Computed values

PET-OMAD-S (machine-learned potential) gives a freestanding sheet of HgSiCSe a lowest Γ-point phonon frequency excluding acoustic modes (imaginary reported as negative) of 67.88 cm-1.
PET-MAD-S 1.6 (machine-learned potential) gives a freestanding sheet of zirconium disulfide (ε_xx = +1.5%, other strain components zero, x ∥ shortest lattice vector) a lowest Γ-point phonon frequency excluding acoustic modes (imaginary reported as negative) of 159.4 cm-1.
r2SCAN+D3(BJ) predicts that phosphorus trioxide (Fd-3m) has a lowest Γ-point phonon frequency excluding acoustic modes (imaginary reported as negative) of 95.66 cm-1.
PBE+D3(BJ) predicts that Sb2STe2 (R3m) ((0001)-plane biaxial strain: -0.5%) has a lowest Γ-point phonon frequency excluding acoustic modes (imaginary reported as negative) of 52.39 cm-1.
PET-MAD-S 1.6 (machine-learned potential) gives Ti2V2Si3Ge (Pmm2) a lowest Γ-point phonon frequency excluding acoustic modes (imaginary reported as negative) of 106.8 cm-1.
SevenNet-l3i5 (machine-learned potential) gives Mg4Ga2O7 (P6_3/mmc) a lowest Γ-point phonon frequency excluding acoustic modes (imaginary reported as negative) of 32.78 cm-1.
DFT-LDA predicts that SnGeSeTe (R3m) has a lowest Γ-point phonon frequency excluding acoustic modes (imaginary reported as negative) of 68.38 cm-1.
PET-MAD-S 1.6 (machine-learned potential) gives VW3Ge2Si6 (Cm) a lowest Γ-point phonon frequency excluding acoustic modes (imaginary reported as negative) of 106.4 cm-1.